Calculated properties

Task: estimate the r²SCAN result for ordered Ba<sub>0.25</sub>Sr<sub>0.75</sub>TiO<sub>3</sub> [Cm].
Answer: net magnetic moment μ 0.0 μ_B/atom

Q: What does r2SCAN+rVV10 give for Zr<sub>2</sub>CdTe [Fm-3m]?
A: The net magnetic moment μ is 0.0 μ_B/atom.

Q: What does r²SCAN give for BaTiO3 [I4cm]?
A: The net magnetic moment μ is 0.0 μ_B/atom.

Task: estimate the r²SCAN result for PbPd(CO3)2 [P-1].
Answer: net magnetic moment μ 0.0 μ_B/atom

Task: estimate the r²SCAN result for AgBiSbAs<sub>5</sub>P<sub>8</sub> [P2<sub>1</sub>/m].
Answer: net magnetic moment μ 0.0 μ_B/atom

Q: What does r²SCAN give for YbHgPb [P6<sub>3</sub>/mmc]?
A: The net magnetic moment μ is 0.0 μ_B/atom.

Q: What does r²SCAN give for rhombohedral cesium germanium bromide?
A: The net magnetic moment μ is 0.0 μ_B/atom.

Q: What does r²SCAN give for BeAlB [F-43m]?
A: The net magnetic moment μ is 0.0 μ_B/atom.

Q: What does r2SCAN+rVV10 give for NaAg<sub>3</sub>Br<sub>4</sub> [Pm-3m]?
A: The net magnetic moment μ is 0.0 μ_B/atom.

Task: estimate the r2SCANh result for Mg<sub>2</sub>OsH<sub>6</sub> [R-3].
Answer: net magnetic moment μ 0.0 μ_B/atom

Task: estimate the r²SCAN result for Ra<sub>3</sub>Pd<sub>2</sub>PtCd<sub>3</sub> [P-62m].
Answer: net magnetic moment μ 0.0 μ_B/atom

Q: What does r²SCAN give for ThBe<sub>2</sub>Sn<sub>2</sub> [P-3m1]?
A: The net magnetic moment μ is 0.0 μ_B/atom.